First-principles data

Formula; System; Functional; Remark; Result
bare, unpassivated (0001) surface of the α polymorph of Al₂O₃; "surface Al atom (bonded to 3 O, and to Cl of the adsorbate; 0.3 Å above the adsorbate-free surface's top heavy atom) beside intact adsorbed MoOCl4, coverage 0.73 per nm²"; r2SCAN ΔSCF on r2SCAN+rVV10 geometries; "its lab check passed, but had no case like this; partly dissociated, with a bond stretched by over 18%; a bond of the surface opens"; "Al 2p3/2 chemical shift referenced to the substrate's own Al 2p3/2 line 0.05 eV; Al 2p3/2 CLS in the initial-state approximation, relative to the substrate peak -0.11 eV; final-state contribution to the Al 2p3/2 core-level shift relative to the substrate peak 0.16 eV"
a-In–Ga–Zn–O with cation ratio In:Ga:Zn = 3:1:2; O atom (bonded to 1 In, 1 Ga and 2 Zn at 1.89 to 2.34 Å), defect-free, quenched sample 7; HSE06 on r2SCAN geometries; "such values missed their lab check; a learned potential made the glass; the sign means little, as η is near 1"; ¹⁷O quadrupole coupling constant (C_Q) -2.20 MHz
the reaction TiCpCl3* → Ti(cyclo[CCHCHCHCH])Cl3* + H* on Si-terminated TiSi(210) (axes b < c < a); -; r2SCAN+rVV10//rev-vdW-DF2; "the same calculation in rev-vdW-DF2 missed its lab check; the barrier may be too low, as DFT didn't follow the whole path"; "reaction barrier measured from the adsorbed reactant 1.12 eV; transition-state level on the energy profile, with the gas-phase reactant as zero -0.96 eV"
amorphous SiO2; reaction Si-O + HF → Si-F + H-O of one molecule with one Si-O bond, at one 1.65 Å bond picked for a low product, with the attacked Si bonded to 4 O, and the leaving O to 2 Si at an angle of 157° to the bond, with the molecule beside it, before it reacts; r2SCAN+rVV10; a learned potential made the glass; "q_Bader(attacked Si) 3.27 e; AIM charge on the departing oxygen atom -1.63 e; AIM charge on the fluorine atom from the reactant molecule -0.81 e; Bader charge of the transferred hydrogen 0.76 e"
gas-phase reaction Nb(CF3)Cl4 → NbCl4 + CF3; -; a collision-limit estimate on r2SCAN-D4//PBE0-D3(BJ); not checked against measurements; "upper-bound log10 k(p→∞) at 200 °C, with k in s⁻¹ 3.0; upper-bound log10 k(p→∞) at 300 °C, with k in s⁻¹ 5.8; upper-bound log10 k(p→∞) at 400 °C, with k in s⁻¹ 7.7"
Ga-doped rocksalt AlN with 33.3% of the cation sites substituted; stress-free, one quasi-random Al32Ga16N48 cell; r2SCAN+rVV10; this method missed its lab check; energy relative to the wurtzite phase 539.8 meV per formula unit
PCl₃ adsorbed on Ru(0001)-(2×2)-O with 0.25 ML O in hcp hollows; coverage 0.99 per nm², intact; rev-vdW-DF2; "not checked against measurements; at best metastable, as a reacted form is lower in r2SCAN+rVV10"; electronic adsorption energy ΔE_ads, exothermic negative -1.76 eV
indium–osmium neutral-atom pair in isolation; lowest electronic state found, classical scattering by the repulsive part of the potential, Os striking In at rest, by laboratory energy; scalar-relativistic r2SCAN; not checked against measurements; "nuclear stopping cross section at 266 eV 688 eV Å²; nuclear stopping cross section at 797 eV 1340 eV Å²; nuclear stopping cross section at 2657 eV 2590 eV Å²; nuclear stopping cross section at 7970 eV 4410 eV Å²"
reaction Co(CH3C(O)CHC(CH2)O)(acac)* → Co(acac)* + CH3C(O)CHC(CH2)O* on Al/Co-terminated CoAl(110); acac: acetylacetonate; RPBE//rev-vdW-DF2; "this method puts whole depositions too far uphill; the program warned about an electronic state"; reaction energy relative to isolated adsorbed species, without coadsorbate interactions -0.25 eV
amorphous In-Zn mixed oxide with a molar In-to-Zn ratio of 5:1; O atom (bonded to 3 In at 2.05 to 2.17 Å), defect-free, quenched sample 1; r2SCAN with semicore states; "such values missed their lab check; a learned potential made the glass"; ¹⁷O quadrupole coupling constant (C_Q) -4.58 MHz
intermediate in the aqueous cleavage of the Ge-Ge bond of GeH(SiH3)2-GeH3 (a cluster model of SiGe) by water; "3 further explicit waters, in pure water, direct path with no adduct; at this point: with the bond broken and a new group on the center"; ωB97M-V/SMD//B3LYP-D4; -; "partial charge on the central Ge from IAO population analysis 0.45 e; IAO charge on the leaving Ge -0.39 e; Ge-O WBO (newly formed bond) 0.59"
reaction Ti(N(CH3)2)3(NH3)(Cp)* → Ti(N(CH3)2)3(Cp)* + NH3* on N/Ti-terminated TiN(100); -; r2SCAN+rVV10//rev-vdW-DF2; this method puts whole depositions too far uphill; reaction energy relative to isolated adsorbed species, without coadsorbate interactions 0.31 eV